Computed values

DFT (LDA) predicts that ZrTiNi4Te6 in Pm (remark: doubtful: it includes the strain energy of another functional's geometry) has an energy of mixing from TiNi2Te3 and ZrNi2Te3 in the P21/m structure of 3.154 meV/atom.